DFT results

low-density a-InGaZnO4 (ρ = 5.53 g/cm³), Zn atom (bonded to 4 O at 1.92 to 2.03 Å), quenched structure 4, no defects
functional: r2SCAN
remark: such values missed their lab check; a learned potential made the glass; the sign means little, as η is near 1
electric quadrupole interaction constant C_Q(⁶⁷Zn): -12.9 MHz
η (EFG): 0.92